clean Mo(110), surface Mo atom (bonded to 10 Mo, and to O of the adsorbate; 0.1 Å above the adsorbate-free surface's top heavy atom) beside intact adsorbed H2O, at a coverage of 0.89/nm²
functional: r²SCAN+rVV10
remark: at best metastable, as a reacted form is lower
shortest bond length Mo-Mo: 2.73 Å
longest bond length Mo-Mo: 3.16 Å
bond length Mo-O (to the adsorbate): 2.29 Å